Si2GeC (space group P-4m2) by GGA-PBE (remark: doubtful: it includes the strain energy of another functional's geometry) => energy of mixing ΔE_mix (reference states: SiC and SiGe, both in space group F-43m) 422.3 meV/atom
Si4GeC3 (space group P-43m) by r²SCAN => energy of mixing ΔE_mix (reference states: SiC and SiGe, both in space group F-43m) 426.4 meV/atom